With DFT (LDA), we obtain for Sn-doped polar orthorhombic HfO2 (Pca2₁) with Sn on 6.25% of cation sites (no applied stress, one quasirandom Hf30Sn2O64 supercell, single-domain homogeneous reversal by way of the T phase (P4_2/nmc)) (remark: not checked against measurements) an energy barrier for polarization reversal of 73.0 meV per formula unit, a total energy change on polarization reversal with the dopant configuration frozen of 0.5 meV per formula unit and a spontaneous polarization P_s (half the switched charge along c) of 55.6 μC/cm².